Calculated properties

Na2GeO2 (space group C2/c) was studied in PBEsol, where its volumetric mass density equals 2.983 g/cm^3, its average nearest-neighbor distance equals 2.014 Å, its lattice parameter a equals 7.034 Å, its cell parameter along the b axis equals 10.21 Å, its unit-cell parameter c equals 5.556 Å and its interaxial angle β in the conventional cell equals 122.9 degrees.
A two-dimensional structure of ZrSn₂STe₄Se was studied in PBEsol, where its enthalpy of formation equals -0.41 eV per atom.
Sn₄SeTe₃ (space group P4/mmm) ((001) biaxial strain, ε = -1.5%) was studied in r2SCAN, where its theoretical E_g equals 0.00 eV.
Within PBE, In₂Al₄N₅P (space group P3m1) is found to have a near-Fermi-level density of states (DOS, window half-width ≈ 0.4 eV) of 0.043 states/eV per atom.